crystal; case; theory; remark; ΔE from the pre-impact slab and free projectile to the relaxed slab and everything that left it, at rest [eV]
F/Si(100) at a coverage of 13.5 atoms/nm² (starting from the clean p(2×2) buckled-dimer surface); one impact of a neutral 15 eV Ar atom, perpendicular incidence, path 0.72 Å from F lying 1.0 Å above the top and 1.81 Å from Si lying 0.2 Å below the top, slab temperature 0 K; RPBE on r2SCAN geometries; "not checked against measurements; one trajectory, not a mean"; 1.52